Simulation summary

BaPdGa (P4/nmm, tetragonal) | MACE-MPA-0 (machine-learned potential) | elastic constant C44: 14.72 GPa | Poisson's ratio (Hill average): 0.200 | longitudinal speed of sound in a polycrystal: 2.442 km/s | transverse speed of sound in a polycrystal: 1.495 km/s | elastic Debye temperature: 159.6 K
Ba2Au2CoO2Se2 (I4/mmm) | PET-OMat-S (machine-learned potential) | elastic constant C44: 26.30 GPa | Poisson's ratio (Hill average): 0.329 | longitudinal speed of sound in a polycrystal: 3.471 km/s | transverse speed of sound in a polycrystal: 1.752 km/s | elastic Debye temperature: 214.1 K
CaScSe2 (P4/mmm) | MACE-MPA-0 (machine-learned potential) | elastic constant C44: 28.81 GPa | Poisson's ratio (Hill average): 0.235 | longitudinal speed of sound in a polycrystal: 5.031 km/s | transverse speed of sound in a polycrystal: 2.961 km/s | elastic Debye temperature: 342.4 K
Mg$_{3}$Y$_{2}$Sc (P4/mmm, tetragonal) | MACE-MPA-0 (machine-learned potential) | elastic constant C44: 43.15 GPa | Poisson's ratio (Hill average): 0.243
PtAg5 (P-62m) | PET-MAD-S 1.6 (machine-learned potential) | elastic constant C44: 28.72 GPa | Poisson's ratio (Hill average): 0.358 | longitudinal speed of sound in a polycrystal: 3.560 km/s | transverse speed of sound in a polycrystal: 1.675 km/s | elastic Debye temperature: 218.3 K
Cu$_{4}$TiTe$_{4}$ (I$\bar{4}$2m, tetragonal) | PET-OMAD-S (machine-learned potential) | elastic constant C44: 27.37 GPa | Poisson's ratio (Hill average): 0.323 | longitudinal speed of sound in a polycrystal: 3.742 km/s | transverse speed of sound in a polycrystal: 1.914 km/s | elastic Debye temperature: 223.9 K
CsCl-type ScPt | PBEsol | elastic constant C44: 59.45 GPa | Poisson's ratio (Hill average): 0.368 | longitudinal speed of sound in a polycrystal: 4.291 km/s | transverse speed of sound in a polycrystal: 1.964 km/s | elastic Debye temperature: 254.7 K [measured: Debye temperature 227 K (CsCl type, calorimetric, extrapolated to 0 K)]
B$_{7}$P$_{2}$As$_{3}$Sb$_{2}$ (R3m, rhombohedral) | PET-MAD-S 1.6 (machine-learned potential) | elastic constant C44: 99.53 GPa | Poisson's ratio (Hill average): 0.172 | Vickers hardness (empirical estimate): 16.85 GPa | longitudinal speed of sound in a polycrystal: 7.494 km/s | transverse speed of sound in a polycrystal: 4.715 km/s | elastic Debye temperature: 636.4 K